DFT results

ZrNbGa (space group P4/nmm) by GGA-PBEsol → V/N 18.4 Å³/atom
hexagonal ScSH (space group P-6m2), (11-20) surface plane, film thickness 6.9 Å by HSE03 → calculated Eg 2.22 eV
CaPd3Bi (space group Imma), neutral Bi-on-Ca antisite, 30-atom cell, from the pure elements by GGA-PBEsol → energy of formation 1.37 eV
PdAl3 (space group Pnma) by optB88-vdW → density of states N(E) averaged over approximately EF ± 0.4 eV 0.264 states/eV per atom
monoclinic Ti5O (space group C2/c), V_{Ti}^{0} (site 2 of 3), Ti-rich limit, 36-atom supercell by SevenNet-l3i5 (machine-learned potential) → energy of formation 1.48 eV
Ti3CoZn2 (space group P4/mmm), (110) surface, 8.5 Å film by GGA-PBEsol → electron work function 4.31 eV
tetragonal NbCoSi (space group P4/nmm), (001) surface plane, film thickness 12.3 Å by GGA-PBEsol → γ_surf 2.61 J/m^2
ScRuIn, thin (10-10)-oriented layer, roughly 11 angstroms thick, using the ordered phase's crystallographic axes by optB88-vdW → electron work function 4.46 eV
Cr2Pt6B (space group Fm-3m) by GGA-PBEsol → lattice constant a 7.989 Å, ρ 16.74 g/cm3, ⟨dNN⟩ 2.229 Å, minimum atomic pair distance r_min 2.059 Å
tetragonal Ir2Rh (space group P4/mmm) by HSE (remark: doubtful: it includes the strain energy of another functional's geometry) → heat of formation -0.01 eV atom⁻¹
hexagonal SrRh6Ge3Si (space group P-6m2), Sb_{Si}, 1/6 substitution by HSE → energy of substitution 1.39 eV
monoclinic Ga2AlP3 (space group Cm), V_{Al}^{0} (site 1 of 2), supercell of 36 atoms by r²SCAN (remark: doubtful: the moment doesn't fit the electron count, so bands are partly filled on this k-mesh) → total magnetization of the cell 2.667 Bohr magnetons, maximum spin magnetic moment on a single atom 0.368 Bohr magnetons